trigonal Sn2SSe in P3m1 / WC / minimum optical phonon frequency ω_min at the Γ point (imaginary modes negative) 47.39 cm⁻¹
In3AlP4 in P-43m, -1.2% biaxial strain in the (001) plane / r2SCAN / minimum optical phonon frequency ω_min at the Γ point (imaginary modes negative) 68.79 cm⁻¹ / orientationally averaged electronic relative permittivity ε_r,∞ 8.861
orthorhombic ZnHgSTe in Pmm2, +1.6% biaxial strain in the (001) plane, other dimensions held / PBE / minimum optical phonon frequency ω_min at the Γ point (imaginary modes negative) 32.49 cm⁻¹
cubic TiC, +3% biaxial strain in the (111) plane, other dimensions held / GFN1-xTB (tight binding) / minimum optical phonon frequency ω_min at the Γ point (imaginary modes negative) 312.6 cm⁻¹
tetragonal IrRu in P4/mmm, +1.5% shear strain between [001] and [110] / MACE-MPA-0 (machine-learned potential) / minimum optical phonon frequency ω_min at the Γ point (imaginary modes negative) 123.8 cm⁻¹
tetragonal TiPbO3 in P4mm, on the lattice of BaTiO3 / PBEsol / minimum optical phonon frequency ω_min at the Γ point (imaginary modes negative) 43.73 cm⁻¹
NiAs-type NiTe in P6_3/mmc, -1% uniaxial strain along [0001] / LDA / minimum optical phonon frequency ω_min at the Γ point (imaginary modes negative) 104.1 cm⁻¹
rutile SnO2 in P42/mnm, -2% uniaxial strain along [001] / PET-OMat-S (machine-learned potential) / minimum optical phonon frequency ω_min at the Γ point (imaginary modes negative) -74.35 cm⁻¹